First-principles data

[HSE06] SiO₂ on (110)-oriented Si, Si dangling bond (backed by three Si, a centre of the Pb family) near the interface, 0.9 Å into the Si from interface 1, total charge 0, reaction: Si• + NH3 → Si-NH2 + H (remark: one path at one site in one model; the released atom ends up bonded, not free; an end point may not be fully relaxed; more than one step, with one saddle converged; not checked against measurements): activation energy for the reverse reaction, Ea,r = 0.62 eV
[ωB97M-V//r2SCAN+rVV10 with a CCSD(T) cluster correction] α-quartz SiO₂(0001) with 9.7 geminal OH groups per nm², etch step (*O)2SiF2 + HF(g) + HF(g) → (*O)SiF3 + *OH + HF(g) (HF breaking the Si-O back bond, with a second HF as the proton's relay), 1.44 nm² surface cell (remark: r2SCAN+rVV10 missed its lab check on barriers; a higher saddle may lie on the way; the saddle covers only a later part of the step; the saddle covers only part of the step): ETS − E_products(ads) = 0.79 eV
[rev-vdW-DF2//r2SCAN+rVV10] Si(111) surface with each topmost Si atom bonded to one F atom, etch step (*Si)2SiF2 + HCl(g) → (*Si)SiClF2 + *SiH (HCl breaking the Si-Si back bond; once the site has reacted with 1 F2), 1.15 nm² surface cell (remark: r2SCAN+rVV10 missed its lab check on barriers; an adsorbed atom starts beneath the surface; other bonds change too): ΔE‡_rev = 1.78 eV
[HSE06-D3(BJ)//r2SCAN+rVV10] H/4H-SiC(0001) at a coverage of one H on every surface Si site, etch step (*C)2SiF2 + HF(g) → (*C)SiF3 + *CH (HF breaking the Si-C back bond; once the site has reacted with 1 HF), 0.98 nm² surface cell (remark: r2SCAN+rVV10 missed its lab check on barriers; on the hexagonally stacked one of this polytype's two terraces; other bonds change too): ΔE‡_rev = 2.78 eV
[rev-vdW-DF2//r2SCAN+rVV10] bare Si0.5Ge0.5(100), with buckled dimers (p(2×2)), etch step (*Ge)2(*SiBr)GeBr → (*Ge)2GeBr2 + *Si (Br moving from its neighbour; once the site has reacted with 1 Br2), 1.22 nm² surface cell (remark: r2SCAN+rVV10 missed its lab check on barriers; a higher saddle may lie on the way; one random arrangement of the alloy; other bonds change too; the product isn't quite the equation's; the saddle covers only a later part of the step; the saddle covers only part of the step): backward reaction barrier = 0.13 eV
[ωB97M-V//r2SCAN+rVV10] aminated (001) surface of monoclinic HfO₂, with 3.8 bridging NH₂ and 3.8 bridging OH per nm², etch step *Hf + *OH + HBr(g) → *Hf-Br + H2O(g) (HBr turning OH into H2O), 1.06 nm² surface cell (remark: not checked against measurements; a lower path may exist; other bonds change too; the surface is metastable, as it has a lower form): ETS − E_products(ads) = 1.48 eV, max_(i<j) (Ej − Ei) along the reaction path, including desorption = 2.35 eV
[r2SCAN+rVV10] pristine In–O bond near the a-SiO₂/a-InGaZnO₄ interface (structural model 2), 0.4 Å into the amorphous SiO2 from interface 1, total charge 0, reaction: In-O + HF → In-F + H-O (remark: one path at one site in one model; the bonds that change differ from those named; the end is hardly a minimum; not checked against measurements): activation energy for the reverse reaction, Ea,r = 0.00 eV, ΔE_rxn = 1.20 eV
[rev-vdW-DF2//r2SCAN+rVV10] β-Si₃N₄(0001) with surface densities of 6.0 NH₂/nm² and 6.0 NH/nm², etch step (*N)2(*NH)Si(NH2) + HBr(g) → (*N)2(*NH)SiBr + NH3(g) (HBr replacing NH2), 1.50 nm² surface cell (remark: r2SCAN+rVV10 missed its lab check on barriers; a higher saddle may lie on the way; the saddle covers only a later part of the step; the saddle covers only part of the step): ETS − E_products(ads) = 1.34 eV
[HSE06] Si4O5N2 on Si(001), Si dangling bond (backed by three Si, a model of the Pb1 centre) near the interface, 1.0 Å into the Si from interface 2, total charge 0, reaction: Si-H → bare Si + H in a nearby bond (remark: one path at one site in one model; the products have a lower arrangement; this method missed its lab check): activation energy for the reverse reaction, Ea,r = 0.36 eV, ΔE_rxn = 2.14 eV
[RPBE] a C dangling bond (backed by three Si) near the interface of SiO2 on the polar faces of 4H-SiC, 0.8 Å into the 4H-SiC from interface 2, the C face, (000-1), of 4H-SiC against SiO2, total charge 0, reaction: C-F + H2O → C-OH + HF (remark: one path at one site in one model; an end point may not be fully relaxed; not checked against measurements): activation energy for the reverse reaction, Ea,r = 4.17 eV
[HSE06] N3≡Ga• dangling bond near the Al₂SiO₅/GaN(0001) interface, 0.9 Å into the GaN from interface 1, the Ga face, (0001), of GaN against Al2SiO5, total charge +1, reaction: Ga-H + H on an anion → bare Ga + H2 (remark: one path at one site in one model; not checked against measurements): activation energy for the reverse reaction, Ea,r = 0.18 eV
[HISS] Si dangling bond with two Si and one O back bonds near the interface of Si(001) with a HfO₂/SiO₂ stack, 0.5 Å into the Si from interface 4, the lower (001) face of Si against SiO2, total charge 0, reaction: Si-H + H2S → Si-SH + H2 (remark: one path at one site in one model; the products have a lower arrangement; not checked against measurements): activation energy for the reverse reaction, Ea,r = 1.18 eV, ΔE_rxn = 0.61 eV